Computed values

Compound; Space group; Case; Method; Remark; Result
VTi; Imma; -; hybrid DFT (HSE06); without LO-TO splitting; top optical phonon 338 cm-1
ZrTiSe4; P2/m; -; HSEsol; -; calculated band gap 0.35 eV
Ni2W; Immm; -2% biaxial strain parallel to (001); DFT (r2SCAN); -; "density of states within about 0.2 eV of the Fermi level 0.553 states/eV per atom; mean Fermi velocity 4.364 10⁵ m/s; energy relative to the unstrained cell 15.84 meV/atom; mean in-plane stress, positive in tension -10.67 GPa"
PtAg3; Pm-3m; at 4 GPa; DFT (LDA); -; mean Fermi velocity 8.037 10⁵ m/s
GaInZnTe2S2; P1; -; DFT (PBEsol); -; mean electron mass 0.13 m_e
Sr3PBr3; Pm-3m; -; DSH; -; calculated band gap 3.09 eV
PbLi2GeTe2SSe; Cm; -; DFT (PBEsol); -; bulk modulus 21 GPa
BaPbCdO2Br2; Cm; -; hybrid DFT (HSE06); -; lowest optical phonon at the zone centre (negative if imaginary) 51.19 cm⁻¹
PbTlI3; R-3; -; PET-OMat-S (machine-learned potential); without LO-TO splitting; top optical phonon 90 cm-1
Ga3InFe2Mn2; Fmmm; -; DFT (PBEsol); not the ground state; bulk modulus 141 GPa
K2WO4; I-42m; -; DFT (PBEsol); -; static permittivity 4.0
ordered Ge0.25Si0.75; R3m; -; hybrid DFT (HSE06); -; calculated smallest direct gap 1.841 eV